{"compound": "Ca3NTe", "space_group": "Pm-3m", "system": "neutral interstitial N, 40-atom cell", "method": "r2SCAN-L", "near-Fermi-level density of states (DOS, window half-width ≈ 0.4 eV) [states/eV per atom]": 0.317}